Computed values

Formula, Symmetry, Case, Functional, Electron affinity (EA) [eV]
cubic barium zirconate (110), -, "half a plane of O termination above BaZrO, from the bulk band edges", r²SCAN, 2.52
C₁₂H₁₀Eu₂O₁₆ (010), P-1, "O termination above O and EuH, from the bulk band edges", r2SCAN+rVV10, 6.59
ordered AgIn₀.₅Al₀.₅Te₂ (110), I-4, "Te termination above AgIn, from the bulk band edges", r2SCAN+rVV10, 4.20
jeppeite (potassium hexatitanate), -, "(20-1) facet, K (out of KO) termination above O, O (out of KO) and Ti, from the bulk band edges", r²SCAN, 1.88
BaY₂PtO₅ (001), P4/mbm, "half a plane of O termination above Y₂O, from the bulk band edges", HSE, 2.55
potassium hexachlorocadmate (01-12), R-3c, "half a plane of K termination above Cl, from the bulk band edges", HSE, 0.64
ordered SrSe₀.₂S₀.₈ (101), C2/m, "Sr₅SeS₄ termination above Sr₅SeS₄, from the bulk band edges", r2SCAN+rVV10, 2.05
InGaAsP, R3m, "(01-18) surface, ending in InP over GaAs, from the bulk band edges", r2SCAN+rVV10, 4.46
BeSiAsP (110), Cc, "half a plane of As termination above Be, from the bulk band edges", r²SCAN, 3.75
LiBeAs (101), P4/nmm, "Li termination above Be, from the bulk band edges", r²SCAN, 2.03
SrBiO₂Br (010), Cmcm, "Br termination above Sr, from the bulk band edges", HSE, 2.63
ZnScInSe₃ (041), Cmcm, "half a plane of ScSe₄ termination above In, from the bulk band edges", HSE, 3.25